Computed values

| Crystal | Symmetry | Theory | Result |
|---|---|---|---|
| Ta2Cu | I4/mmm | DFT-r2SCAN | interband ε2 (3 eV) 17; interband ε2 (5 eV) 12 |
| BaCo4Sn6 | I-42m | DFT-r2SCAN | resistivity times mean free path along worst axis 41.0 ×10⁻¹⁶ Ω m²; spin polarisation of current 100 % |